PBEsol at r2SCAN's lattice run on α-quartz SiO2 in P3_221, C–Li complex (C_Si–Li_i), charge 0, C1 symmetry, local vibrational mode: the 3rd highest of 3, in a phonon gap (remark: its lab check passed, but had no case like this; may lie within the host's longitudinal optical band) finished: harmonic frequency = 869 1/cm